Calculated properties

[r2SCAN meta-GGA] B atom dissolved interstitially in amorphous Ta₂N, seeded in the largest open-volume sites and relaxed, site-averaged (remark: this method missed its lab check; a learned potential made the glass; some hops end in hardly any well; an estimate, as the glass settled further at some sites; single hops understate the barrier to diffusion): E_sol at the saddle point of the easiest hop, referenced to bulk B = 0.84 eV